Calculated properties

HCl adsorbed on bare Si(111), with adatoms and rest atoms (2×2), coverage 0.65 per nm², reacted: split into Cl (on Si) and H (on Si), 1 Cl-H bond opened | rev-vdW-DF2//r2SCAN+rVV10 (remark: the same calculation in r2SCAN+rVV10 missed its lab check; other products may be lower) | reactive adsorption energy from the gas (negative if exothermic) -2.42 eV
MgCp2 adsorbed on dried amorphous SiO2, with strained, exposed Si and 1.4 free OH per nm², coverage 0.69 per nm², reacted: split into MgC5H5 (on O) and C5H5 (on Si), 5 Mg-C bonds opened | rev-vdW-DF2//r2SCAN+rVV10 (remark: the same calculation in r2SCAN+rVV10 missed its lab check; one small patch, and a learned potential made the glass; the surface is metastable, as it has a lower form; other products may be lower) | reactive adsorption energy from the gas (negative if exothermic) -2.22 eV